Task: estimate the r²SCAN result for the Cl_i defect in cubic Ni3Si [#221] (Cl at its preferred site, with 6 Ni in its coordination shell).
Answer: Cl vibrational energy ħω (lowest of three modes, frozen host lattice) 28 meV, intermediate ħω of the three localized Cl modes in a rigid host lattice 58 meV and highest vibrational mode energy ħω of Cl (host atoms fixed) 58 meV